DFT results

bare anatase TiO2(101), ordered monolayer of the carboxylic acid C9H18O2 (R-COOH → RCOO* + H*, R = octyl, H* on a surface anion), 3.45 molecules per nm², 2 per cell by optB88-vdW on rev-vdW-DF2 geometries (remark: this kind of calculation missed its lab check; such changes were mostly too negative) => work function shift relative to the uncoated surface, from the vacuum potential step in the absence of band bending -1.23 eV
bare w-ZnO(10-10), ordered monolayer of the phosphonic acid C11H25O3P (R-PO(OH)2 → RPO3H* + H*, R = undecyl, H* on a surface anion), 2.39 molecules per nm², 2 per cell by BEEF-vdW on rev-vdW-DF2 geometries (remark: this kind of calculation missed its lab check; such changes were mostly too negative; protons moved, so the layer isn't quite the equation's product) => work function shift relative to the uncoated surface, from the vacuum potential step in the absence of band bending -0.03 eV
clean cobalt (0001) surface, ordered monolayer of the phosphonic acid C7H9O3P (R-PO(OH)2 → RPO3H* + ½ H2, R = benzyl), 3.81 molecules per nm², 2 per cell by BEEF-vdW on rev-vdW-DF2 geometries (remark: this kind of calculation missed its lab check; such changes were mostly too negative) => work function change upon coating -1.65 eV
clean aluminum (111) surface, ordered monolayer of the phosphonic acid C8H19O3P (R-PO(OH)2 → RPO3* + H2, R = octyl), 3.63 molecules per nm², 1 per cell by rev-vdW-DF2 (remark: this kind of calculation missed its lab check; such changes were mostly too negative; a thicker slab binds a little more weakly) => work function change upon coating -1.16 eV